Calculated properties

With DFT-HSE06, we obtain for BiAlTe3 (space group P21/m) a theoretical min. direct gap of 0.592 eV and a directionally averaged hole effective mass (harmonic mean) of 0.606 m_e.
With DFT-HSE06, we obtain for Se replacing S (site 2 of 3) in Pb2STe (space group #1) (1/6 substitution) a theoretical largest gap near EF of 0.922 eV and a theoretical energy of the lowest unoccupied state relative to the highest occupied state of 0.922 eV.